Simulation summary

[r2SCAN+rVV10] CsBa2US5 in Immm: principal EFG component Vzz at the Cs site = 7.43 ×10²¹ V/m², electric field gradient asymmetry η at the cesium nucleus = 0.18, magnitude of the Cs quadrupole coupling constant = 0.616 MHz, frequency of the uppermost Cs NQR line = 0.132 MHz, principal EFG component Vzz at the Ba site = -5.84 ×10²¹ V/m², electric field gradient asymmetry η at the barium nucleus = 0.57
[DFT-r2SCAN] SrCaBiSbO6 in P222, no. 16: principal EFG component Vzz at the Bi site = 3.77 ×10²¹ V/m², electric field gradient asymmetry η at the bismuth nucleus = 0.73, magnitude of the Bi quadrupole coupling constant = 38.4 MHz, frequency of the uppermost Bi NQR line = 6.12 MHz, principal EFG component Vzz at the Sb site = 0.93 ×10²¹ V/m², electric field gradient asymmetry η at the antimony nucleus = 0.63
[r2SCAN+rVV10] Te2S3Cl in P-1, no. 2: principal EFG component Vzz at the Cl site = 10.5 ×10²¹ V/m², electric field gradient asymmetry η at the chlorine nucleus = 0.65, magnitude of the Cl quadrupole coupling constant = 20.8 MHz, frequency of the uppermost Cl NQR line = 11.1 MHz
[DFT-r2SCAN] SrYPt10 in Pmmm, no. 47: principal EFG component Vzz at the Sr site = 6.97 ×10²¹ V/m², electric field gradient asymmetry η at the strontium nucleus = 0.00, magnitude of the Sr quadrupole coupling constant = 51.4 MHz, frequency of the uppermost Sr NQR line = 8.57 MHz, principal EFG component Vzz at the Y site = 10.2 ×10²¹ V/m², electric field gradient asymmetry η at the yttrium nucleus = 0.09
[r2SCAN+rVV10] Cs2UO2Se2 in C2/m, no. 12: principal EFG component Vzz at the Cs site = 3.21 ×10²¹ V/m², electric field gradient asymmetry η at the cesium nucleus = 0.50, magnitude of the Cs quadrupole coupling constant = 0.266 MHz, frequency of the uppermost Cs NQR line = 0.056 MHz, principal EFG component Vzz at the U site = 42.6 ×10²¹ V/m², electric field gradient asymmetry η at the uranium nucleus = 0.59
[r2SCAN+rVV10] KNaGe2Br6 in C2/c, no. 15: principal EFG component Vzz at the K site = -0.26 ×10²¹ V/m², electric field gradient asymmetry η at the potassium nucleus = 0.41, magnitude of the K quadrupole coupling constant = 0.374 MHz, frequency of the uppermost K NQR line = 0.192 MHz, principal EFG component Vzz at the Na site = 0.76 ×10²¹ V/m², electric field gradient asymmetry η at the sodium nucleus = 0.60
[DFT-r2SCAN] KAuF4 in I4/mcm, no. 140: principal EFG component Vzz at the K site = 0.166 ×10²¹ V/m², electric field gradient asymmetry η at the potassium nucleus = 0.00, magnitude of the K quadrupole coupling constant = 0.242 MHz, frequency of the uppermost K NQR line = 0.121 MHz, principal EFG component Vzz at the F site = 22.2 ×10²¹ V/m², electric field gradient asymmetry η at the fluorine nucleus = 0.04
[r2SCAN+rVV10] KCuAu2S2 in C2/m: principal EFG component Vzz at the K site = -1.34 ×10²¹ V/m², electric field gradient asymmetry η at the potassium nucleus = 0.59, magnitude of the K quadrupole coupling constant = 1.96 MHz, frequency of the uppermost K NQR line = 1.03 MHz, principal EFG component Vzz at the Cu site = -6.98 ×10²¹ V/m², electric field gradient asymmetry η at the copper nucleus = 0.19